fergusonite YNbO4, holes
functional: HSE06 + spin-orbit coupling
Seebeck coefficient α for a doping density of 1e+18/cm³ at 600 K: 731 uV/K
Seebeck coefficient α for a doping density of 1e+19/cm³ at 600 K: 533 uV/K
Seebeck coefficient α for a doping density of 1e+20/cm³ at 600 K: 338 uV/K
Seebeck coefficient α for a doping density of 1e+21/cm³ at 600 K: 168 uV/K

potassium zinc antimonide KZnSb in P63/mmc, absolute temperature 300 K
functional: r²SCAN+rVV10
median free path ℓ of the phonons that carry heat: 24 nm
median group velocity vg of the heat carriers: 2.3 km s⁻¹
median heat-carrier lifetime: 11 ps

sodium magnesium ruthenium hydride Na2Mg2RuH8 in Pbam, electrons
functional: HSE06 + spin-orbit coupling
Seebeck coefficient α for a doping density of 1e+18/cm³ at 900 K: -701 uV/K
Seebeck coefficient α for a doping density of 1e+19/cm³ at 900 K: -503 uV/K
Seebeck coefficient α for a doping density of 1e+20/cm³ at 900 K: -306 uV/K
Seebeck coefficient α for a doping density of 1e+21/cm³ at 900 K: -123 uV/K

strontium manganese germanide SrMnGe in P4/nmm, Ge 3d core level, reference: germanium, in space group 227
functional: r2SCAN
core-level binding energy referenced to the VBM: 28.24 eV
core-electron binding energy shift (ΔCEBE): -1.12 eV
core-level shift in the initial-state approximation: -1.01 eV
relaxation contribution to the binding energy shift: -0.11 eV

LaZnGa6 in P4/mmm
functional: r2SCAN
Fermi velocity vF (rms): 1.01 ×10⁶ m/s
ω_log: 10 meV
Allen–Dynes root-mean-square phonon frequency ω2: 14 meV
electron-phonon coupling constant λ times mean square phonon energy: 90 meV²
median phonon energy weighted by α²F(ω)/ω: 9.4 meV
phonon cutoff energy: 31 meV

Ca2NiPdZn in Imm2
functional: r2SCAN
ωp: 4.9 eV
Fermi velocity vF (rms): 0.63 ×10⁶ m/s
total DOS at the Fermi level (both spins): 0.47 per eV per atom
total e–ph coupling constant: 0.24
electron-phonon coupling parameter for transport: 0.24
phonon energy at 50% of the integrated transport EPC strength λtr: 14 meV

Ba(PF6)2 in P1
functional: r2SCAN
refractive index for light polarized at θ = 29° from z and φ = −172° from x: 1.388
refractive index for light polarized at θ = 61° from z and φ = 0° from x: 1.396
refractive index for light polarized at θ = 86° from z and φ = 92° from x: 1.403

cubic Rb2Te, holes
functional: r²SCAN + spin-orbit coupling
remark: The holes are so heavy that they may hop rather than move in bands, which the calculation assumes
Seebeck coefficient α for a doping density of 1e+18/cm³ at 600 K: 787 uV/K
Seebeck coefficient α for a doping density of 1e+19/cm³ at 600 K: 588 uV/K
Seebeck coefficient α for a doping density of 1e+20/cm³ at 600 K: 390 uV/K
Seebeck coefficient α for a doping density of 1e+21/cm³ at 600 K: 190 uV/K

Li2CdGeO4 in Pmn21
functional: r2SCAN
ν of the strongest IR band: 708 cm-1
highest infrared intensity among the vibrational modes: 653 km/mol
total integrated IR intensity: 3966 km/mol
highest polar LO phonon frequency: 802 cm-1

MgHgSi2As4 in I-4
functional: r2SCAN
main Raman peak position: 54 cm-1
percentage contribution of the strongest mode to the total integrated Raman intensity: 42
scattering efficiency of the strongest Raman line: 3200 ×10⁻⁹ per cm per sr
total Raman scattering efficiency S: 7600 ×10⁻⁹ per cm per sr
mean ε∞: 11.53

ZrP2S6 in P42/m, S 2p3/2 core level
functional: HSE06
core-level binding energy referenced to the VBM: 160.48 eV

CdZn7Se8 in F-43m
functional: r2SCAN
specific heat capacity at 300 K: 0.318 kJ/(kg K)

Ca3PbH2 in Cmcm
functional: HSE06 + spin-orbit coupling
S (undoped, 300 K): -75 uV/K
S (undoped, 600 K): -89 uV/K
S (undoped, 900 K): -117 uV/K

calcium molybdenum oxide CaMoO3 in C2/c
functional: r²SCAN+U
remark: has imaginary modes
minimum phonon frequency (negative if imaginary): -104 cm-1
ω_max: 750 cm-1

Cu3SbS4 in Pmn21, absolute temperature 300 K
functional: r2SCAN
50% thermal conductivity accumulation frequency: 39 cm-1
90% thermal conductivity accumulation frequency: 83 cm-1

perovskite CsCaF3
functional: r2SCAN
ν of the strongest IR band: 369 cm-1
highest infrared intensity among the vibrational modes: 658 km/mol
total integrated IR intensity: 1193 km/mol
highest polar LO phonon frequency: 454 cm-1